First-principles data

| Crystal | Symmetry | Case | Method | Anisotropic Eliashberg T$_{c}$ (r2SCAN, with any spin-orbit correction) [K] |
|---|---|---|---|---|
| ScV$_{2}$MoC$_{3}$H | R3m | - | anisotropic Eliashberg theory in r²SCAN | 19.5 |
| ScZrNi4B4C2 | P4mm | spin-orbit: if heavy | anisotropic Eliashberg theory in r²SCAN | 8.1 |
| Mg$_{6}$B$_{2}$N | P$\bar{6}$m2 | spin-orbit: if heavy | anisotropic Eliashberg theory in r²SCAN | 52.1 |
| RuV$_{2}$Si | Pma2 | spin-orbit: if heavy | anisotropic Eliashberg theory in r²SCAN | 0.9 |
| C54 TiSi2 | Fddd | spin-orbit: if heavy | anisotropic Eliashberg theory in r²SCAN | 0.0 |
| ThSi2-type BaGe$_{2}$ | - | spin-orbit: if heavy | anisotropic Eliashberg theory in r²SCAN | 4.9 |
| Nb$_{2}$Ti$_{3}$C$_{3}$N$_{2}$ | R3m | - | anisotropic Eliashberg theory in r²SCAN | 0.0 |
| Zr2TiN | Immm | - | anisotropic Eliashberg theory in r²SCAN | 0.3 |
| Al$_{2}$B$_{5}$ | C2/m | - | anisotropic Eliashberg theory in r²SCAN | 1.2 |
| Mo$_{7}$Si | Pm$\bar{3}$ | spin-orbit: if heavy | anisotropic Eliashberg theory in r²SCAN | 7.1 |
| InY$_{3}$N$_{2}$ | P6$_{3}$/mmc | - | anisotropic Eliashberg theory in r²SCAN | 3.9 |
| In$_{2}$Mg$_{6}$N | P4/mmm | - | anisotropic Eliashberg theory in r²SCAN | 0.0 |
| In$_{2}$ScS$_{4}$ | Imma | spin-orbit: if heavy | anisotropic Eliashberg theory in r²SCAN | 11.0 |
| Y$_{4}$CN | Imma | - | anisotropic Eliashberg theory in r²SCAN | 0.0 |
| Tc$_{3}$Sc$_{2}$Si | R$\bar{3}$m | spin-orbit: if heavy | anisotropic Eliashberg theory in r²SCAN | 0.6 |
| Nb2B2C | R-3m | spin-orbit: if heavy | anisotropic Eliashberg theory in r²SCAN | 12.0 |
| Be$_{4}$Cu | P2$_{1}$/m | - | anisotropic Eliashberg theory in r²SCAN | 1.6 |
| Tc$_{4}$MoSi$_{3}$ | I4/mcm | spin-orbit: if heavy | anisotropic Eliashberg theory in r²SCAN | 15.1 |
| ScB | R$\bar{3}$m | spin-orbit: if heavy | anisotropic Eliashberg theory in r²SCAN | 0.1 |
| RuTcTi$_{2}$ | Fm$\bar{3}$m | spin-orbit: if heavy | anisotropic Eliashberg theory in r²SCAN | 0.0 |
| Ti$_{2}$O$_{3}$ | C2/m | spin-orbit: if heavy | anisotropic Eliashberg theory in r²SCAN | 1.7 |
| MoB4 | R-3m | spin-orbit: if heavy | anisotropic Eliashberg theory in r²SCAN | 0.0 |
| AlTiLiB$_{6}$ | P6mm | spin-orbit: if heavy | anisotropic Eliashberg theory in r²SCAN | 26.7 |
| Nb$_{2}$Ti | P2$_{1}$/m | spin-orbit: if heavy | anisotropic Eliashberg theory in r²SCAN | 13.6 |